DFT results

HSE06 on r2SCAN geometries predicts that an O atom (bonded to 3 Ga and 1 Zn; 2.77 Å from the defect) at an O vacancy (charge 0; the missing O was bonded to 1 In, 2 Ga and 1 Zn; nearest metals In at 1.6 Å, Zn at 2.0 Å, Ga at 2.3 Å, Ga at 2.5 Å and Ga at 2.8 Å) in amorphous InGaZnO4 (remark: such values missed their lab check; a learned potential made the glass) has a quadrupole coupling C_Q of ¹⁷O of -3.32 MHz.